When a (001) superlattice of rock-salt SrO and BaO (1 and 1 cation planes in turn, stress-free, space group P4/mmm, pseudocubic axes a ≤ b, single domain at 0 K and fixed strain) is calculated with r2SCAN+rVV10 with PBEsol's Born charges and ε∞ (remark: not checked against measurements; a very soft mode makes the permittivity uncertain normal to the layers; functionals disagree over twofold along one direction; functionals disagree on whether it's polar; its symmetry isn't settled), the lower bound on the mean static permittivity is 140, the lower bound on the static permittivity normal to the layers is 320, the static κ along the a axis is 52.8, the b-axis static dielectric constant is 52.8 and the lower bound on the static permittivity along c is 320.
We ran RPBE//rev-vdW-DF2 on atomic I adsorbed on Si-terminated C54-TiSi2(111) (remark: the same calculation in rev-vdW-DF2 missed its lab check) and found that its energy of adsorption (negative = exothermic) is -1.97 eV and its formation energy with HI(g) and H₂(g) as reference states is -0.93 eV.
When the reaction O-[C5H15N2Si]* + Ru(EtCp)2 → O-Ru(EtCp)* + [C5H15N2Si]EtCp (Ru(EtCp)2 = bis(ethylcyclopentadienyl)ruthenium) at a full inhibitor layer of tris(dimethylamino)(methyl)silane (bound by SiMe(NMe2)3 + H* → SiC5H15N2* + C2H7N; 1.4 per nm²), less one molecule per cell, on a-SiO₂ with a surface OH coverage of 4.1 per nm² (1.45 nm² supercell, gas pressure 10 Pa) is calculated with transition-state theory on ωB97M-V//r2SCAN+rVV10 (remark: not checked against measurements; from a constrained structure, not a true saddle; one patch of a glass that a learned potential made; the final products' energy is unknown; the slab has a lower form; with estimated vibrations), the log10 of the net rate per site in s⁻¹ at 150 °C, ignoring competing reactions is -52.0, the log10 of the net rate per site in s⁻¹ at 250 °C, ignoring competing reactions is -42.3 and the log10 of the net rate per site in s⁻¹ at 350 °C, ignoring competing reactions is -35.8.
When an In atom (bonded to 6 O at 2.09 to 2.31 Å) in amorphous indium gallium zinc oxide with an atomic ratio of In:Ga:Zn = 2:1:2 (non-defective cell, melt-quench realization 1) is calculated with LAK on r2SCAN geometries (remark: such values missed their lab check, which had only other elements; a learned potential made the glass), the ¹¹⁵In quadrupolar coupling constant C_Q is 168 MHz.
We ran DFT-r2SCAN on near-interfacial V_O in an amorphous HfO₂/Al₂O₃ bilayer, both layers amorphous (distance to interface 2 = 1.9 Å, in a-Al₂O₃, nearest neighbors 3 × Al, 1 × Hf) (remark: one site in one model; a metastable level in HSE06; a nearby site is lower; a lower state of another sort isn't counted; not converged with the cell's size; a lower structure may be missing; the same calculation in HSE06 missed its lab check) and found that its Fermi level above the amorphous HfO₂ VBM at which charge states +2 and +1 have equal formation energy is 3.67 eV.
When the Σ35 (513)[11-2] symmetric tilt grain boundary in CsCl-type RuAl is calculated with RPBE (remark: not checked against measurements), the grain boundary energy is 1.589 J m⁻².
When the reaction [C6H5N]H* + MoCp2H2 → [C6H5N]MoH(C5H5)2* + H2 (MoCp2H2 = bis(cyclopentadienyl)dihydridomolybdenum) at a full inhibitor layer of aniline (bound by aniline → C6H6N* + ½ H2; 2.6 per nm²) on bare Mo(110) surface (simulation cell cross-section 1.54 nm²) is calculated with rev-vdW-DF2//r2SCAN+rVV10 (remark: not checked against measurements; from a constrained structure, not a true saddle), the ΔE‡ relative to the separated reactants is 2.72 eV and the activation energy from the adsorbed state is 3.40 eV.
When gaseous CHFCl2 (name: dichlorofluoromethane) is calculated with PBE0-D3(BJ)//ωB97X-D3(BJ), the vertical IE is 11.55 eV and the adiabatic ionisation energy is 11.08 eV.